Q: What does HLE16 give for indium gallium vanadium oxide (InGaV₂O₈) (space group C2/m)?
A: The mean electronic relative permittivity is 3.839 and the long-wavelength refractive index (mean over directions) is 1.959.

Q: What does PBEsol give for Pb₄ZnS₃Se₂ (space group I4mm) (remark: doubtful)?
A: The mean electronic relative permittivity is 17.33 and the long-wavelength refractive index (mean over directions) is 4.163.

Task: estimate the r²SCAN result for rock-salt PbTe (+1.2% strain applied along the [111] axis) (remark: doubtful).
Answer: mean electronic relative permittivity 22.61 and long-wavelength refractive index (mean over directions) 4.755
Experiment gives unstrained PbTe (Fm-3m) a refractive index of 5.5 (infrared). Experiment gives unstrained PbTe (cubic, Fm-3m) an electronic permittivity of 33.4 (300 K).

Task: estimate the PBEsol result for NaMgBN₂ (space group I4̄m2).
Answer: mean electronic relative permittivity 3.081, long-wavelength refractive index (mean over directions) 1.755 and birefringence (extraordinary less ordinary index) 0.233

Task: estimate the HLE16 result for NaAlAsH (space group P6₃mc) (under an applied pressure of 9 GPa).
Answer: mean electronic relative permittivity 5.546, long-wavelength refractive index (mean over directions) 2.355 and birefringence (extraordinary less ordinary index) -0.452

Q: What does r²SCAN+D3(BJ)-ATM give for BaSrCl4 (space group R-3m)?
A: The mean electronic relative permittivity is 2.796, the long-wavelength refractive index (mean over directions) is 1.672 and the birefringence (extraordinary less ordinary index) is 0.001.

Task: estimate the PBEsol result for K3RbPd2O4 (space group Cm).
Answer: mean electronic relative permittivity 4.414 and long-wavelength refractive index (mean over directions) 2.101

Task: estimate the AK13 result for hafnium zirconium lead oxide (HfZr₂PbO₈) (space group I4̄2m).
Answer: mean electronic relative permittivity 5.364, long-wavelength refractive index (mean over directions) 2.316 and birefringence (extraordinary less ordinary index) -0.160

Q: What does r²SCAN give for K₂Li₂SSe (space group P4mm)?
A: The mean electronic relative permittivity is 3.561, the long-wavelength refractive index (mean over directions) is 1.887 and the birefringence (extraordinary less ordinary index) is -0.034.

Q: What does N12 give for Tl₂InH₃F₆ (space group C2/m)?
A: The mean electronic relative permittivity is 2.418 and the long-wavelength refractive index (mean over directions) is 1.555.

Task: estimate the PBEsol result for Be₄IrAl intermetallic (space group F4̄3m) (remark: doubtful).
Answer: mean electronic relative permittivity 17.75 and long-wavelength refractive index (mean over directions) 4.213

Task: estimate the r²SCAN result for Ba₂SrLa₃N₃O₃ (space group Cm).
Answer: mean electronic relative permittivity 5.721 and long-wavelength refractive index (mean over directions) 2.392

Task: estimate the r²SCAN+D3(BJ)-ATM result for Fr₂Na₃Br₂Cl₃ (space group Cm).
Answer: mean electronic relative permittivity 2.542 and long-wavelength refractive index (mean over directions) 1.595

Task: estimate the r²SCAN result for monoclinic AlNbO₄.
Answer: mean electronic relative permittivity 3.899 and long-wavelength refractive index (mean over directions) 1.975

Task: estimate the PBEsol result for Mg₂GeO₄ (space group Cmc2₁).
Answer: mean electronic relative permittivity 3.708 and long-wavelength refractive index (mean over directions) 1.926
Measurements on Mg2GeO4 (spinel, Fd-3m) find a refractive index of 1.768 (at 589 nm).

Task: estimate the PBEsol result for CdH₄O₂BrCl (space group Cm) (lattice parameters set to MgH₄O₂BrCl values).
Answer: mean electronic relative permittivity 3.005 and long-wavelength refractive index (mean over directions) 1.733

Q: What does PBEsol give for AgAlSiSe4 (space group I-4)?
A: The mean electronic relative permittivity is 7.586, the long-wavelength refractive index (mean over directions) is 2.754 and the birefringence (extraordinary less ordinary index) is -0.038.

Task: estimate the r²SCAN+D3(BJ)-ATM result for strontium tin vanadium oxide (SrSnV₂O₈) (space group P3̄m1) (-4.5% biaxial strain in (112̄0), no Poisson relaxation).
Answer: mean electronic relative permittivity 3.563 and long-wavelength refractive index (mean over directions) 1.888

Q: What does EV93 give for strontium lanthanum niobium oxide (Sr₂LaNbO₆) (space group C2/m)?
A: The mean electronic relative permittivity is 4.491 and the long-wavelength refractive index (mean over directions) is 2.119.

Task: estimate the PBEsol result for strontium magnesium arsenide (SrMg₅As₄) (space group P3̄m1) (remark: doubtful).
Answer: mean electronic relative permittivity 9.951 and long-wavelength refractive index (mean over directions) 3.155

Task: estimate the PBEsol result for TlRbHgTe (space group F-43m) (remark: doubtful).
Answer: mean electronic relative permittivity 12.32 and long-wavelength refractive index (mean over directions) 3.509

Task: estimate the PBEsol result for Sn3Pb5O12 (space group P1) (-0.5% biaxial strain in the (001) plane) (remark: doubtful).
Answer: mean electronic relative permittivity 7.398 and long-wavelength refractive index (mean over directions) 2.720

Task: estimate the SG4 result for yttrium tungsten oxide (Y₆WO₁₂) (space group R3̄) (+3% equibiaxial strain in (112̄0)).
Answer: mean electronic relative permittivity 4.538 and long-wavelength refractive index (mean over directions) 2.130

Task: estimate the PBEsol result for MgZn₂SeTe₂ (space group P3m1) (remark: doubtful).
Answer: mean electronic relative permittivity 7.578, mean lattice thermal conductivity at 300 K 5.631 W/(m K), lattice thermal conductivity across the c axis at 300 K 5.964 W/(m K), lattice thermal conductivity along the c axis at 300 K 4.966 W/(m K), mean lattice thermal conductivity at 300 K with a single isotope of each element 5.795 W/(m K) and long-wavelength refractive index (mean over directions) 2.753